formula & space group & case & theory & density of states within about 0.2 eV of the Fermi energy [states/eV per atom] \\
\hline
tetragonal In4SbSe3 & #139 & (1 0 0) surface plane, film 14.7 angstroms in thickness & DFT-PBEsol & 0.364 \\